Simulation summary

With r2SCAN+rVV10 shifted to the HSE06 gap, we obtain for C16H17CuNO4S (P-1) an absorption threshold for vertical transitions at α = 1 μm⁻¹ of 3.45 eV, a calculated optical absorption onset relative to Eg of 0.44 eV, an absorption threshold for vertical transitions at α = 10 μm⁻¹ of 4.12 eV, a direct contribution to the absorption coefficient at 589 nm of 0.00 per μm and a photovoltaic efficiency limit of a 0.5 μm film from direct optical transitions of 0.6 %.
Calculations on Ca3Cu2O4F2 (I4/mmm) with r2SCAN shifted to the HSE06 gap yield an absorption threshold for vertical transitions at α = 1 μm⁻¹ of 3.73 eV, a calculated optical absorption onset relative to Eg of 0.93 eV, an absorption threshold for vertical transitions at α = 10 μm⁻¹ of 3.73 eV, a direct contribution to the absorption coefficient at 589 nm of 0.00 per μm and a photovoltaic efficiency limit of a 0.5 μm film from direct optical transitions of 0.3 %.